First-principles data

With PBE, we obtain for FeCo₈S₈ (Fm-3m) (remark: doubtful: it includes the strain energy of another functional's geometry) a formation energy of -0.5 eV per atom.